{"formula": "Zn2Sc2O5", "sg": "Cc, no. 9", "xc": "DFT (r2SCAN)", "density [g/cm³]": 4.77, "cohesive energy [eV/atom]": 5.61}